[HSE] α-quartz GeO2, complex of the O vacancy and interstitial H, charge 0, spin 1/2, about C1 symmetry, nucleus: O with 1 H at 0.98 Å and 2 Ge at 1.80 to 2.17 Å, 3.75 Å from the atom with the most spin (remark: this charge is never the stable one): net p spin on the atom (in its PAW sphere) = 0.011 electrons
[LDA on rescaled PBEsol geometries] RuAl(320) surface (Pm-3m, no. 221), vicinal of (110), no reconstruction, 2nd-lowest-energy step termination at mid-range μ in PBEsol, lowest CN = 8 (Ru), Al step excess of −0.5 atoms per period over bulk and terrace contributions (remark: not checked against measurements): surface energy (chemical potentials midway between the pure elements' limits) = 3.28 J/m2
[r²SCAN+rVV10] otherwise clean (2×1)-Si(001) with a lone P atom right below the active site, reaction PH2* → PH* + H* (decomposition of an adsorbed fragment; the group's H moves to a surface Si atom that is two bonds from its site, and its P atom bonds to a surface Si atom that is two bonds from its site) at the two atoms of one dimer (Si-PH2 and Si-H), slab model with a 2.36 nm² lateral cell (remark: not checked against measurements; a bare dimer is flat rather than buckled in some state): reaction energy = -0.18 eV, reaction energy (to the product, at the best site found) = -0.90 eV
[RPBE-D3//r²SCAN+rVV10] B2H6 adsorbed on fluorinated monoclinic HfO2(-111), with 18.3 F per nm², coverage 0.76 per nm², intact (remark: not checked against measurements; the surface is metastable, as it has a lower form): adsorption energy (negative if bound) = -0.20 eV
[HSE] near-interface H interstitial in SiO2/Si(110), Δz = 7.5 Å into Si from interface 2, 2 Si bonded in the +1 state, 1 Si in the -1 state (remark: one site in one model; this method missed its lab check): transition level above valence band of Si (+1/-1) = 0.78 eV, transition level below conduction band of Si (+1/-1) = 0.34 eV, transition level above valence band of amorphous SiO2 (+1/-1) = 4.37 eV, transition level below conduction band of amorphous SiO2 (+1/-1) = 3.11 eV
[rev-vdW-DF2] CH2C(CH2)NH2 adsorbed at the Ni-terminated (100) face of δ-Ni2Si, with axes b < a < c: shortest bond from adsorbate C to surface Ni = 2.02 Å, shortest bond from adsorbate N to surface Ni = 2.07 Å, longest C-C bond length within the adsorbate = 1.46 Å, C-N bond length within the adsorbate = 1.46 Å
[r²SCAN-D4//ωB97X-D3(BJ)] gas-phase dissociation Hdmpd → CH3C(CH)CH3 + CH3CCH2, parent molecule: 2,4-dimethyl-1,3-pentadiene (remark: not checked against measurements): bond dissociation energy at 0 K = 4.34 eV
[r²SCAN-D4//ωB97X-D3(BJ)] Rh(SiH3)(CO)3 + CO dissociation channel of the isolated Rh(SiH3)(CO)4 molecule (remark: not checked against measurements): bond dissociation energy at 0 K = 1.03 eV
[optB88-vdW//rev-vdW-DF2] reaction Ir(CH3CH(CH2)CH3)(CO)3* → Ir(CH3C(CH2)CH3)(CO)3* + H* on Al/Ir-terminated IrAl(110) (remark: this method puts whole depositions too far uphill): reaction energy (each species adsorbed separately) = -0.14 eV
[GGA-PBEsol] α-cristobalite SiO2(101) with 4.9 NH2 per nm², band of the umbrella of CH3 bonded to N (3 modes per cell) at the reacting site after the step N-H* + Hf(NEtMe)4 → N-Hf(NEtMe)3* + HNEtMe, 1.6 nm² cell (remark: not checked against measurements; one of several forms of this termination; the product may have lower forms; rough, from few k-points): infrared intensity (per cell, summed over both in-plane directions) = 15 km/mol
[r²SCAN+rVV10] silicon (100) surface in the 2×1 reconstruction with one hydrogen atom bonded to each dimer atom, Al atom (in C4H10AlO; bonded to O and C, and to Si of the surface) of the adsorbed product of the step Si-H* + AlMe2(OiPr) → Si-AlMe(OiPr)* + CH4, at a coverage of 0.85/nm² (remark: the product may have lower forms): bond length Al-O = 1.69 Å, bond length Al-C = 1.94 Å, bond length Al-Si (to the surface) = 2.45 Å, height above the adsorbate-free surface's top heavy atom = 2.3 Å
[HSE06 on r²SCAN geometries] amorphous In-Ga-Zn oxide (In:Ga:Zn = 2:1:1), O atom (neighbours Ga at 2.01 Å (which has 4 O), In at 2.14 Å (6 O), In at 2.23 Å (5 O), In at 2.35 Å (6 O); 2.87 Å from the defect) at an O vacancy (charge +1; the missing O was bonded to 1 In, 1 Ga and 1 Zn; nearest metals Ga at 1.8 Å, In at 2.3 Å, Zn at 2.6 Å, Ga at 3.4 Å and Zn at 3.5 Å) (remark: not checked against measurements; a learned potential made the glass; it may ionize in a larger cell; this form is never the stable one in HSE06): isotropic ¹⁷O hyperfine coupling = -61.3 MHz, principal ¹⁷O hyperfine value (smallest in size) = -53.8 MHz, principal ¹⁷O hyperfine value (middle in size) = -54.3 MHz, principal ¹⁷O hyperfine value (largest in size) = -75.8 MHz
[PBE0-D3(BJ)] gas-phase reaction AlBr3(C2H4) → AlBr3 + C2H4: Al-C distance to the leaving ligand in the reactant = 2.521 Å, total Wiberg-Mayer bond order to the leaving ligand = 0.32, Bader charge on the leaving ligand in the reactant = 0.02 e, electronic dissociation energy to unrelaxed fragments = 86 kJ/mol
[GGA-PBEsol] wurtzite GaN alloyed with Zn and Ti at 16.7% and 16.7% of the cation sites, respectively, (0001) growth plane, +2% biaxial strain, one quasi-random Ga32Zn8Ti8N48 simulation cell, free of domain walls (remark: the same calculation in r2SCAN+rVV10 missed its lab check): piezoelectric constant d33,f of a clamped film (along its normal) = 5.35 pm/V
[r²SCAN+rVV10] gaseous tris(diethylamido)gallium (Ga(NEt2)3), C atom (bonded to 3 H and C; one of 6 alike), isolated molecule: bond length C-H = 1.09 Å, bond length C-C = 1.53 Å
[RPBE//r²SCAN+rVV10] (0001) LaF3 surface, ligand transfer F* + HCl → Cl* + HF, which hands Cl to a top La atom (originally bonded to 9 F), periodic surface cell, 1.33 nm² in area (remark: r2SCAN+rVV10 missed its lab check on barriers): activation barrier (from the adsorbed state) = 0.26 eV, transition-state energy (relative to the separated reactants) = 0.19 eV, reverse barrier (from the adsorbed products) = 0.35 eV, overall barrier (largest rise from any state to a later one, desorption included) = 0.26 eV
[r²SCAN] amorphous oxide with a metal composition of In:Ga:Zn = 1:2:1, O atom (bonded to 3 In and 1 Ga; 3.89 Å from the defect) at an O vacancy holding one H (charge -1; as H on metal; the missing O was bonded to 3 In and 1 Ga; nearest metals Ga at 2.3 Å, In at 2.3 Å, In at 2.4 Å, In at 2.5 Å and Zn at 3.1 Å) (remark: such values missed their lab check; a learned potential made the glass; it may ionize in a larger cell; metals trap two of the electrons, and in HSE06 such forms are almost never as stable as charge +1; includes a lasting rearrangement of the glass): quadrupole coupling C_Q of ¹⁷O = 2.98 MHz, field-gradient asymmetry η = 0.10
[ωB97M-V//ωB97X-D3(BJ)] gas-phase fragmentation of precursor ion [SeO2F2]⁺ to rearranged product ion [SeO2F]⁺ by neutral loss of F (remark: not checked against measurements): dissociation energy at 0 K = 1.38 eV
[r²SCAN] vacancy-compensated Ga-doped Pca2₁ ZrO2, Ga on 6.25% of cation sites and vacancies on 1.56% of O sites, (001) film, ε_xx = ε_yy = -3%, single SQS cell (Zr30Ga2O63) (remark: not checked against measurements): mean static permittivity (at fixed strain) = 26.5, static permittivity normal to the film (at fixed strain) = 34.7, mean optical permittivity = 4.99, static permittivity along the long axis a (at fixed strain) = 20.3, static permittivity along b (at fixed strain) = 24.5, static permittivity along the polar axis c (at fixed strain) = 34.7
[r²SCAN-D4//ωB97X-D3(BJ)] the gas-phase dissociative ionization e⁻ + Hf(MeCp)2(OMe) → Hf(MeCp)(OMe) + MeCp⁺ + 2 e⁻ (remark: not checked against measurements; a ground state's spin is unsure): thermochemical threshold energy at 0 K = 12.18 eV
[PBEsol ΔSCF on r²SCAN+rVV10 geometries] bare NiAl(110) surface, O atom (bonded to C, and to Al of the surface) of intact adsorbed COS, at a coverage of 1.08/nm² (remark: not checked against measurements; at best metastable, as a reacted form is lower): core-level O 1s binding-energy shift (relative to O bonded to C in gaseous COS, after adding the adsorbate-free surface's work function) = -4.67 eV
[optB88-vdW//rev-vdW-DF2] the reaction Ta(CO)4* → Ta(CO)3* + CO* on Al-terminated Al3Ta(110) (remark: the same calculation in rev-vdW-DF2 missed its lab check): activation barrier from the adsorbed reactant = 0.49 eV
[rev-vdW-DF2//r²SCAN+rVV10] (110) ZnF2 surface, reaction Zn* + F* + Zn(C2H5)2(g) → Zn(C2H5)* + ZnF(C2H5)(g) at a top Zn atom (originally bonded to 5 F), periodic surface cell, 1.65 nm² in area (remark: not checked against measurements; a state may be metastable): reaction energy of the ligand's uptake = 0.72 eV
[r²SCAN with semicore states] amorphous oxide with a metal composition of In:Ga:Zn = 3:1:1, Ga atom (bonded to 4 O at 1.81 to 1.91 Å), no defects, quench #3 (remark: such values missed their lab check; a learned potential made the glass): quadrupole coupling C_Q of ⁷¹Ga = 18.0 MHz
[r²SCAN] amorphous InGaZnO4 cooled from the melt at 270 K/ps, O atom (bonded to 1 In, 2 Ga and 1 Zn; 2.85 Å from the defect) at interstitial H (charge -1; as a hydroxyl; nearest metals Ga at 2.5 Å, Zn at 2.6 Å, Ga at 2.6 Å, In at 2.8 Å and Ga at 3.0 Å) (remark: not checked against measurements; a learned potential made the glass; metals trap two of the electrons, and in HSE06 such forms are almost never as stable as charge +1; includes a lasting rearrangement of the glass; without the cell's charged background, about 0.2 eV higher per unit of positive charge; with the core hole its sign may differ): initial-state O 1s binding-energy shift (relative to its element's mean in the defect-free film) = 0.70 eV, initial-state O 1s binding-energy shift (relative to the same atom without the defect) = 0.15 eV
[RPBE ΔSCF on r²SCAN+rVV10 geometries] bare CoSi2(111), ending in a Si-Co-Si trilayer, surface Co atom (bonded to 7 Si, and to Cl of the adsorbate; 0.5 Å below the adsorbate-free surface's top heavy atom; one of 2 alike) beside reacted Cl2 (split into 2 × Cl (on Co and Si)), coverage 0.91 per nm² (remark: its lab check passed, but had no case like this; its calibration, in a metal, may not carry over; other products may be lower): core-level Co 2p3/2 binding energy (from the Fermi level, calibrated to one measured line) = 778.29 eV
[RPBE//rev-vdW-DF2] Rh2Si (Pnma, no. 62) (remark: not checked against measurements): harmonic free energy of formation at 200 °C = -0.713 eV/atom, harmonic free energy of formation at 300 °C = -0.715 eV/atom, harmonic free energy of formation at 400 °C = -0.716 eV/atom
[r²SCAN+rVV10] Fe adatom on free-standing 1H-MoS2 monolayer with a θ = 21.8° 5-7 tilt GB featuring Mo-Mo bonds, at the first-order saddle point of the penetration path: distance from the sheet's mid-plane = 0.00 Å, Bader charge of Fe = 0.56 e, shortest Fe-Mo distance = 2.34 Å, shortest Fe-S distance = 2.36 Å, deformation energy of the sheet = 1.46 eV
[HSE06 on r²SCAN geometries] amorphous oxide with a metal composition of In:Ga:Zn = 3:1:2, O vacancy (charge +1; the missing O was bonded to 2 In and 1 Ga; nearest metals Ga at 1.7 Å, In at 2.2 Å, In at 2.4 Å, Ga at 3.2 Å and Zn at 3.4 Å) (remark: not checked against measurements; a learned potential made the glass; it may ionize in a larger cell; this form is never the stable one in HSE06): standard deviation of the whole ESR pattern from In, Ga and H hyperfine splittings = 108.7 mT, standard deviation of the whole ESR pattern from In, Ga and H hyperfine splittings (without the nucleus that adds most) = 50.4 mT, participation ratio of the spin (as a share of a cell of about 170 atoms) = 0.047
[RPBE//rev-vdW-DF2] reaction Ru(acac)(CO)* → Ru(acac)* + CO* on Ru/Si-terminated CsCl-type RuSi(110), acac: acetylacetonate (remark: this method puts whole depositions too far uphill): reaction energy (each species adsorbed separately) = -0.34 eV
[LAK ΔSCF on r²SCAN geometries] amorphous oxide with a metal composition of In:Ga:Zn = 5:1:6, O atom (neighbours Ga at 1.86 Å (which has 4 O), Zn at 1.99 Å (4 O), Zn at 2.05 Å (4 O), Zn at 2.14 Å (4 O)), no defects, quench #3 (remark: not checked against measurements; a learned potential made the glass): core-level O 1s binding-energy shift (relative to its element's mean in the defect-free film) = 0.94 eV
[HSE06 + one-dimensional multiphonon theory] zinc-blende Si0.5Ge0.5 (F-43m, no. 216), interstitial W, ordered alloy, total magnetic moment 1 μB for q = +1 and 0 μB for q = 0 (remark: from an extrapolated curve; other routes probably dominate; such values missed their lab check badly, and real capture can be far faster): direct multiphonon capture cross-section at 300 K (hole capture at charge 0) = 2.4e-16 cm², direct multiphonon capture cross-section at 150 K (hole capture at charge 0) = 5e-17 cm², direct multiphonon capture cross-section at 450 K (hole capture at charge 0) = 5.6e-16 cm², direct multiphonon capture coefficient at 300 K (hole capture at charge 0) = 4.2e-09 cm³/s, activation energy of the capture cross-section near 300 K (hole capture at charge 0) = 0.06 eV